BaGa$_2$Si$_2$ in Cmcm, #63, (100) facet, 8.5 Å slab / DFT-HSE06 / vacuum work function 3.2 eV
TbTlSe2 in R-3m, (11-20) surface, 6.2 Å film / DFT-HSE06 / magnetic moment per atom 1.5 μB/atom
Ba2CuP2O8 in C2/m, (001) surface, 13.2 Å film / HISS (remark: not the ground state) / ionisation energy 7.4 eV
Li$_2$BaTiO$_4$ in I$\bar{4}$2m, #121, neutral titanium-on-lithium antisite, 32-atom supercell, referenced to the pure elements / DFT-PBEsol / energy of formation 2.6 eV